Computed values

Formula	System	Theory	Remark	Result
gas-phase reaction Si(NHMe)4 → SiH(NHMe)3 + HN=CH2	-	CCSD(T)//PBE0-D3(BJ)	not checked against measurements	reaction enthalpy at 298 K 174.7 kJ/mol
gas-phase reaction Mo(OtBu)6 + NH3 → Mo(NH2)(OtBu)5 + tBuOH	-	ωB97M-V//PBE0-D3(BJ)	not checked against measurements	reaction enthalpy at 298 K 43.0 kJ/mol; Gibbs energy of reaction at 298 K and 1 bar 30 kJ/mol; Gibbs energy of reaction at 500 K and 1 bar 21 kJ/mol; Gibbs energy of reaction at 700 K and 1 bar 10 kJ/mol
gas-phase reaction BMe2(NEtMe) → BHMe2 + MeN=CHMe	-	ωB97M(2)//PBE0-D3(BJ)	not checked against measurements	reaction enthalpy at 298 K 210.2 kJ/mol
gas-phase reaction cyclo[C(CH2CH3)CH2CH2CH2CH] → cyclo[C(CH2CH3)CHCH2CHCH] + H2	-	rev-vdW-DF2//PBE0-D3(BJ)	not checked against measurements	reaction enthalpy at 298 K 87.4 kJ/mol
gas-phase abstraction reaction of O atoms with AlH(CH3)2 to give Al(CH3)2 and OH	-	CCSD(T)//ωB97X-D3(BJ)	-	reaction enthalpy at 298 K -67.2 kJ/mol
gas-phase ligand exchange Ru(EtCp)2 + AlCl3 → Ru(EtCp)Cl + Al(EtCp)Cl2	-	r2SCAN-D4//ωB97X-D3(BJ)	not checked against measurements	reaction enthalpy at 298 K 228.1 kJ/mol
the gas-phase oxidative addition Ru(C2H5)Cp(CO) + SiH4 → RuH(C2H5)(SiH3)Cp(CO)	-	PBE0-D3(BJ)//ωB97X-D3(BJ)	the same calculation in ωB97M-V missed its lab check on transition metals' reaction enthalpies; the bond is only partly broken in the product	reaction enthalpy at 298 K -94.8 kJ/mol
gas-phase reaction SnMe3(NHMe) → SnHMe3 + HN=CH2	-	r2SCAN-D4//PBE0-D3(BJ)	not checked against measurements	reaction enthalpy at 298 K 108.6 kJ/mol
gas-phase reaction AlH2(dmap) → AlH(CH3N(CH2)CH2CH(CH3)O) + H2	dmap: 1-dimethylamino-2-propoxide	ωB97M-V//PBE0-D3(BJ)	this method missed its lab check	reaction enthalpy at 298 K 118.3 kJ/mol
gas-phase reaction HN(CH3)2 + Si(O)(OSiH3)2 → Si(OH)(OSiH3)2(N(CH3)2)	second reactant: a molecular model of a silanone, which is an Si=O; surface modeled: silica	CCSD(T)//ωB97X-D3(BJ)	not checked against measurements	reaction enthalpy at 298 K -258.4 kJ/mol
vapor-phase conversion of SiHCl3 and SiH2I2 into SiHCl2I and SiH2ClI by exchange of ligands	-	ωB97M-V//ωB97X-D3(BJ)	not checked against measurements	reaction enthalpy at 298 K 6.1 kJ/mol; Gibbs energy of reaction at 100 °C and 1 bar -0.1 kJ/mol; Gibbs energy of reaction at 200 °C and 1 bar -1.8 kJ/mol; Gibbs energy of reaction at 300 °C and 1 bar -3.6 kJ/mol; Gibbs energy of reaction at 400 °C and 1 bar -5.3 kJ/mol
gas-phase reaction Al(CH3CH(CH2)CH3)2Br → Al(CH3CH(CH2)CH3)Br + CH3CH(CH2)CH3	-	r2SCAN-D4//PBE0-D3(BJ)	not checked against measurements	reaction enthalpy at 298 K 296.7 kJ/mol
the gas-phase reaction Nb(CH3)3Cl2 → Nb(CH3)Cl2 + C2H6	-	optB88-vdW//PBE0-D3(BJ)	not checked against measurements	reaction enthalpy at 298 K 112.8 kJ/mol
gas-phase reaction Zr(OtBu)4 → Zr(OH)(OtBu)3 + Me2C=CH2	-	ωB97M-V//PBE0-D3(BJ)	not checked against measurements	reaction enthalpy at 298 K 73.6 kJ/mol; Gibbs energy of reaction at 298 K and 1 bar 20 kJ/mol; Gibbs energy of reaction at 500 K and 1 bar -19 kJ/mol; Gibbs energy of reaction at 700 K and 1 bar -58 kJ/mol
gas-phase oxidative addition Ru(PhEt) + HI → RuH(PhEt)I	PhEt: ethylbenzene	r2SCAN-D4//ωB97X-D3(BJ) (ωB97X-V for some structures)	the same calculation in ωB97M-V missed its lab check on transition metals' reaction enthalpies	reaction enthalpy at 298 K -292.0 kJ/mol
gas-phase reaction Hf(MeCp)2(CH3)2 + HOSiH2OSiH2OH → Hf(OSiH2OSiH2OH)(MeCp)(CH3)2 + MeCpH	second reactant: a molecular model of a pair of neighbouring silanols; surface modeled: silica; MeCpH: 1-methylcyclopentadiene	r2SCAN-D4//ωB97X-D3(BJ)	not checked against measurements; the new group bends back onto the metal, which a surface may not allow	reaction enthalpy at 298 K -28.5 kJ/mol
gas-phase reaction MoO2(acac)2 → MoO2(CH3C(O)CHC(CH2)O) + Hacac	Hacac: acetylacetone (enol), acac: acetylacetonate	ωB97M(2)//PBE0-D3(BJ)	not checked against measurements	reaction enthalpy at 298 K 208.5 kJ/mol
protonolysis reaction NbF5 + (CH3)2NNH2 → Nb(CH3N(CH3)NH)F4 + HF in the gas phase	-	PBE0-D3(BJ)//ωB97X-D3(BJ)	the same calculation in ωB97M-V missed its lab check on transition metals' reaction enthalpies	reaction enthalpy at 298 K 8.4 kJ/mol
gas-phase abstraction reaction of H atoms with Nb(CH3)3Cl2 to give Nb(CH3)3Cl and HCl	-	CCSD(T)//ωB97X-D3(BJ)	the same calculation in ωB97M-V missed its lab check on transition metals' reaction enthalpies	reaction enthalpy at 298 K -50.9 kJ/mol
gas-phase reaction Hf(vinyl)(NMe2)3 → HfH(NMe2)3 + C2H2	-	r2SCAN-D4//PBE0-D3(BJ)	not checked against measurements	reaction enthalpy at 298 K 192.4 kJ/mol
the gas-phase reaction MoH2Cp2 + SiH3OH → MoH(OSiH3)Cp2 + H2	second reactant: a molecular model of a lone silanol, in its smallest model; surface modeled: silica	r2SCAN-D4//ωB97X-D3(BJ)	not checked against measurements	reaction enthalpy at 298 K -5.1 kJ/mol
gas-phase reaction Sc(OMe)3 → ScH(OMe)2 + HCHO	-	PBE0-D3(BJ)	not checked against measurements	reaction enthalpy at 298 K 274.5 kJ/mol; reaction entropy at 298 K and 1 bar 144 J/(mol K)
gas-phase silylation reaction RuCl2(CO)3 + Si2H6 → Ru(SiH3)Cl(CO)3 + SiH3Cl	-	ωB97M-V//ωB97X-D3(BJ)	not checked against measurements	reaction enthalpy at 298 K -128.1 kJ/mol; Gibbs energy of reaction at 100 °C and 1 bar -128.1 kJ/mol; Gibbs energy of reaction at 200 °C and 1 bar -127.5 kJ/mol; Gibbs energy of reaction at 300 °C and 1 bar -126.7 kJ/mol; Gibbs energy of reaction at 400 °C and 1 bar -125.8 kJ/mol
gas-phase reaction CH3CHO → CH3 + HCO	-	r2SCAN-D4//PBE0-D3(BJ)	-	reaction enthalpy at 298 K 330.3 kJ/mol
the gas-phase abstraction MoO2I2 + CH3 → MoO2I + CH3I	-	PW6B95-D3(BJ)//ωB97X-D3(BJ)	the same calculation in ωB97M-V missed its lab check on transition metals' reaction enthalpies	reaction enthalpy at 298 K 43.1 kJ/mol
the gas-phase oxidative addition RhCl(CO)2 + CH4 → RhH(CH3)Cl(CO)2	-	PBE0-D3(BJ)//ωB97X-D3(BJ)	the same calculation in ωB97M-V missed its lab check on transition metals' reaction enthalpies	reaction enthalpy at 298 K 53.9 kJ/mol
gas-phase reaction Al(CH3CH(CH2)CH3)2(dmap) → Al(dmap) + CH3CH(CH3)CH2CH2CH(CH3)CH3	dmap: 1-dimethylamino-2-propoxide	CCSD(T)//PBE0-D3(BJ)	not checked against measurements	reaction enthalpy at 298 K 142.9 kJ/mol
gas-phase reaction Ru(dmbd)(CO)3 → Ru(CO)3 + dmbd	dmbd: 2,3-dimethylbutadiene	ωB97M-V//PBE0-D3(BJ)	not checked against measurements	reaction enthalpy at 298 K 279.1 kJ/mol
gas-phase reaction Rh(thd)3 + H2 → RhH(thd)2 + Hthd	thd: 2,2,6,6-tetramethyl-3,5-heptanedionato	r2SCAN-D4//PBE0-D3(BJ)	not checked against measurements	reaction enthalpy at 298 K 92.9 kJ/mol
gas-phase ligand metathesis Ir(acac)(CO)2 + SiH2I2 → IrI(CO)2 + SiH2IOC(CH3)(CHC(CH3)(O))	acac: acetylacetonate	PBE0-D3(BJ)//ωB97X-D3(BJ)	not checked against measurements	reaction enthalpy at 298 K 64.7 kJ/mol
the gas-phase abstraction YCl3 + H → YCl2 + HCl	-	PBE0-D3(BJ)//ωB97X-D3(BJ)	the same calculation in ωB97M-V missed its lab check on transition metals' reaction enthalpies	reaction enthalpy at 298 K 82.8 kJ/mol
gas-phase reaction Hf(CH3O)3Cp + SiH3OH → Hf(OSiH3)(CH3O)2Cp + CH3OH	second reactant: a molecular model of a lone silanol, in its smallest model; surface modeled: silica	PBE0-D3(BJ)//ωB97X-D3(BJ)	not checked against measurements	reaction enthalpy at 298 K -24.6 kJ/mol